Simulation summary

| compound | space group | system | method | average nearest-neighbor distance [Å] | vertical distance between the top and bottom atoms [Å] | average spacing between neighboring layers [Å] |
|---|---|---|---|---|---|---|
| CdI2-type magnesium diiodide | P-3m1, #164 | 2D sheet, 4-layer slab | r²SCAN+D3(BJ) | 2.918 | 23.94 | 6.869 |